First-principles data

low-density a-InGaZnO₄ (ρ = 5.53 g/cm³), Ga atom (bonded to 4 O; 3.43 Å from the defect) at interstitial H (charge -1; as H on metal; nearest metals Ga at 1.7 Å, Ga at 2.0 Å, Zn at 2.9 Å, Ga at 2.9 Å and Ga at 3.4 Å) by LAK on r²SCAN geometries (remark: such values missed their lab check; a learned potential made the glass; usually not the lowest form at this charge; includes a lasting rearrangement of the glass) => quadrupole coupling C_Q of ⁷¹Ga 15.2 MHz
reaction Al(CH3)2(Cp)* → Al(CH3)2* + (Cp)* on Al/Co-terminated CoAl(110) by rev-vdW-DF2 (remark: a lower path, on which other bonds change too, may exist; further bonds break past the saddle) => Al-C distance in the transition state (breaking bond) 2.50 Å, magnitude of the transition state's imaginary frequency (rigid slab) 166 cm-1, net Bader charge on the adsorbate in the transition state -1.03 e, zero-point correction to the forward barrier -0.01 eV